clean NiSi(010) (Pnma setting, b the shortest axis), surface Ni atom (bonded to 4 Si, and to I and Ti of the adsorbate; 0.2 Å above the adsorbate-free surface's top heavy atom) beside reacted TiI4 (split into I2Ti (on Ni and Si), I (on Si) and I (on Ni)), coverage 0.89 × 10¹⁴ cm⁻² / RPBE ΔSCF on r2SCAN+rVV10 geometries (remark: its lab check passed, but had no case like this; the thin slab distorts; the surface is metastable, as it has a lower form; its calibration, in a metal, may not carry over; other products may be lower) / Ni 2p3/2 core-level binding energy relative to E_F (calibrated against one experimental peak): 852.97 eV
Ni(111) (clean surface), surface Ni atom (bonded to 9 Ni, and to C and Mo of the adsorbate; 0.1 Å above the adsorbate-free surface's top heavy atom; one of 2 alike) beside reacted Mo(CO)6 (split into C5MoO5 (on Ni) and CO (on Ni)), coverage 1.20 × 10¹⁴ cm⁻² / PBEsol ΔSCF on r2SCAN+rVV10 geometries (remark: its lab check passed, but had no case like this; its calibration, in a metal, may not carry over; other products may be lower; about the mean of a spin-split line) / Ni 2p3/2 core-level binding energy relative to E_F (calibrated against one experimental peak): 851.88 eV
bare Mo(110), Ni atom (bonded to 3 C, and to 4 Mo of the surface) of intact adsorbed NiCp2, coverage 0.89 per nm² / r2SCAN ΔSCF on r2SCAN+rVV10 geometries (remark: its lab check passed, but had no case like this; partly dissociated, with a bond stretched by over 18%; its calibration, in a metal, may not carry over; at best metastable, as a reacted form is lower; less sure for a transition metal in a compound) / Ni 2p3/2 core-level binding energy relative to E_F (calibrated against one experimental peak): 852.76 eV